First-principles data

## GaB$_4$As$_3$PSb (space group P1, No. 1)
BLYP+D3(BJ) results
remark: doubtful
conduction-band effective mass: 0.32 m0

## C12H4F4Cl2Se2 (space group P-1)
r²SCAN+D3(BJ)+SOC results
remark: doubtful
conduction-band effective mass: 3.96 m0

## wurtz-stannite MgCu$_2$SiSe$_4$
BLYP results
conduction-band effective mass: 0.14 m0

## Cd$_2$ZnSSe$_2$ (space group Cmc2$_1$, No. 36), ε_[100] = +1.2%, uniaxial
vdW-DF-cx results
conduction-band effective mass: 0.10 m0

## Pb$_4$H$_6$Cl$_{10}$Si$_4$ (space group P$\bar{1}$, No. 2)
GLLB-SC results
remark: doubtful
conduction-band effective mass: 1.46 m0

## Ga$_3$AlBN$_5$ (space group R3m, No. 160)
HSE06 results
conduction-band effective mass: 0.28 m0

## AlGeTe3 (space group P-31m)
PBEsol+D3 results
conduction-band effective mass: 0.10 m0

## Pb$_2$CdSn$_3$S$_6$ (space group C2/m, No. 12)
r²SCAN-L results
remark: doubtful
conduction-band effective mass: 0.20 m0

## K$_3$NaNb$_4$O$_{12}$ (space group Im$\bar{3}$m, No. 229)
r²SCAN+rVV10 results
remark: doubtful
conduction-band effective mass: 0.41 m0

## cesium sodium rhodium fluoride Cs₂NaRhF₆ (space group Fm-3m)
SG4 results
conduction-band effective mass: 1.91 m0

## LiZnCdGaSe$_4$ (space group I$\bar{4}$, No. 82), (110) plane strained biaxially by +0.75%
GLLB-SC results
conduction-band effective mass: 0.17 m0

## Mg$_2$SnSiAs$_4$ (space group I$\bar{4}$, No. 82), under biaxial strain of +2% in the (100) plane, other dimensions fixed
LDA results
conduction-band effective mass: 0.08 m0

## CsSnPBr$_6$ (space group P312, No. 149)
TM results
conduction-band effective mass: 0.65 m0

## SnGeS$_4$ (space group P$\bar{4}$2c, No. 112), in the SnGeSe$_4$ lattice
LDA results
conduction-band effective mass: 0.27 m0

## C$_9$Cl$_5$N (space group P$\bar{1}$, No. 2)
r²SCAN+D3(BJ) results
conduction-band effective mass: 1.43 m0

## CaRuO$_4$ (space group I4$_1$/amd, No. 141), under biaxial strain of -3% in the (001) plane, other dimensions fixed
r2SCAN results
conduction-band effective mass: 4.91 m0